According to PBE0-D3(BJ), the gas-phase reaction Ti(NMe2)3(hfac) → Ti(NMe2)3 + hfac (hfac: hexafluoroacetylacetonato) has a r_min(Ti–O), leaving ligand, reactant of 2.091 Å, a maximum Ti-O distance to the leaving ligand in the reactant of 2.166 Å, a total WMBO to the leaving ligand of 0.63, a net Bader charge on the leaving group in the reactant of -0.81 e and an electronic bond dissociation energy without fragment relaxation of 559 kJ/mol.